Simulation summary

According to HSE06, Sr2SnTe3 in Immm has a calculated least direct gap of 1.67 eV, a calculated band gap with spin-orbit coupling of 1.55 eV and a calculated least direct gap with spin-orbit coupling of 1.62 eV. At the HSE06 level, BaPtPuO6 in P-31c shows a calculated least direct gap of 2.10 eV. According to r2SCAN, Pd2BiTe in Pbcm has an interband ε2 (3 eV) of 8.2 and an interband ε2 (5 eV) of 6.0. According to r2SCAN, Ge(PO4)F in Pnma has a mean Bader charge (Ge) of 2.75 e, a mean Bader charge (P) of 3.92 e, a mean Bader charge (O) of -1.48 e and a mean Bader charge (F) of -0.75 e. At the r2SCAN level, YRu3B2 in P6/mmm shows a unscreened plasma energy of free electrons of 4.52 eV, a least unscreened plasma energy over polarisations of 3.89 eV, a lowest plasmon of 12.26 eV, a plasmonic quality −ε1/ε2 at 633 nm of 0.28, a sunlight absorbed by an opaque piece of 39 % and a daylight through a 10 nm film of 34 %. At the r2SCAN level, FePd6Au5 in Cmmm shows a magnetisation of 0.28 T and a spin polarisation at Fermi level of -30 %. At the r²SCAN+rVV10 level, Sn5Sb4As in I4/mmm shows a shear modulus of 34.3 GPa, a Young's modulus of 87.1 GPa, a Poisson ratio of 0.27, a density of 6.98 g/cm³, a hydrostatic bulk modulus of 62.8 GPa and a universal anisotropy index of 1.3. According to r2SCAN, HfTi5 in P-62m has an interband ε2 (0.5 eV) of 35, an interband ε2 (0.75 eV) of 49, an interband ε2 (1 eV) of 40, an interband ε2 (1.25 eV) of 37, an interband ε2 (1.5 eV) of 32 and an interband ε2 (2 eV) of 30.